Simulation summary

Crystal, System, Functional, Remark, Result
amorphous In-Ga oxide (In:Ga = 1:1), "O atom (bonded to 3 Ga; 3.95 Å from the defect) at an O vacancy holding two H (charge +2; as one H on metal and a hydroxyl; the missing O was bonded to 2 In and 2 Ga; nearest metals Ga at 2.0 Å, In at 2.3 Å, Ga at 2.3 Å, In at 3.0 Å and In at 3.3 Å)", HSE06 on r2SCAN geometries, such values missed their lab check; a learned potential made the glass, oxygen-17 quadrupolar coupling C_Q 5.81 MHz
amorphous indium zinc oxide with an atomic In:Zn ratio of 2:1, "O atom (bonded to 3 In; 2.78 Å from the defect) at an O vacancy holding one H (charge +1; as H on metal; the missing O was bonded to 3 In and 1 Zn; nearest metals In at 1.9 Å, In at 2.3 Å, In at 2.3 Å, Zn at 2.7 Å and In at 3.3 Å)", r²SCAN, such values missed their lab check; a learned potential made the glass, oxygen-17 quadrupolar coupling C_Q 5.19 MHz; EFG tensor asymmetry 0.69
amorphous In-Ga-Zn oxide (In:Ga:Zn = 2:1:3), "O atom (bonded to 1 In and 2 Ga; 3.81 Å from the defect) at interstitial H (charge -1; as H on metal; nearest metals Zn at 1.7 Å, Ga at 1.8 Å, In at 2.6 Å, Ga at 3.0 Å and Zn at 3.0 Å)", HSE06 on r2SCAN geometries, such values missed their lab check; a learned potential made the glass; usually not the lowest form at this charge, oxygen-17 quadrupolar coupling C_Q 4.81 MHz
amorphous indium gallium oxide with an atomic In:Ga ratio of 2:1, "O atom (bonded to 4 In; to 3 In without the defect; 2.40 Å from the defect) at interstitial H (charge -1; as H on metal; nearest metals In at 1.8 Å, In at 2.0 Å, In at 2.1 Å, Ga at 3.2 Å and In at 3.5 Å)", LAK on r2SCAN geometries, such values missed their lab check; a learned potential made the glass; usually not the lowest form at this charge, oxygen-17 quadrupolar coupling C_Q 1.85 MHz
amorphous In-Ga-Zn oxide (In:Ga:Zn = 1:1:2), "O atom (bonded to 1 In, 1 Ga and 2 Zn; 2.65 Å from the defect) at interstitial H (charge -1; as a hydroxyl; nearest metals Ga at 2.3 Å, Ga at 2.4 Å, In at 2.8 Å, In at 2.8 Å and Zn at 2.9 Å)", LAK on r2SCAN geometries, "such values missed their lab check; a learned potential made the glass; it may ionize in a larger cell; metals trap two of the electrons, and in HSE06 such forms are almost never as stable as charge +1; includes a lasting rearrangement of the glass", oxygen-17 quadrupolar coupling C_Q -2.18 MHz
"In-Ga-Zn oxide (amorphous, 1:4:1 metal atomic ratio)", "O atom (bonded to 3 Ga; 2.69 Å from the defect) at an O vacancy holding one H (charge +1; as H on metal; the missing O was bonded to 1 In, 2 Ga and 1 Zn; nearest metals Ga at 1.8 Å, Zn at 2.1 Å, Ga at 2.3 Å, In at 2.4 Å and Ga at 3.5 Å)", LAK on r2SCAN geometries, such values missed their lab check; a learned potential made the glass, oxygen-17 quadrupolar coupling C_Q 4.53 MHz
amorphous gallium zinc oxide with an atomic Ga:Zn ratio of 5:1, "O atom (bonded to 2 Ga and 1 Zn; 1.44 Å from the defect) at interstitial H (charge -1; as a hydroxyl; nearest metals Ga at 2.3 Å, Ga at 2.4 Å, Ga at 2.6 Å, Ga at 2.7 Å and Zn at 3.1 Å)", HSE06 on r2SCAN geometries, such values missed their lab check; a learned potential made the glass; metals trap two of the electrons, oxygen-17 quadrupolar coupling C_Q -6.29 MHz
amorphous-phase InGaZnO4, "O atom (bonded to 2 In and 1 Ga; 2.98 Å from the defect) at an O vacancy with one H 2.6 Å away (charge -1; as H on metal; the missing O was bonded to 1 In, 1 Ga and 1 Zn; the metals nearest to the vacant site are In at 1.5 Å, Ga at 1.6 Å, Ga at 2.6 Å, Ga at 3.5 Å and Ga at 3.6 Å)", LAK on r2SCAN geometries, "such values missed their lab check; a learned potential made the glass; the structure isn't a minimum in HSE06; metals trap two of the electrons, and in HSE06 such forms are almost never as stable as charge +1", oxygen-17 quadrupolar coupling C_Q 5.29 MHz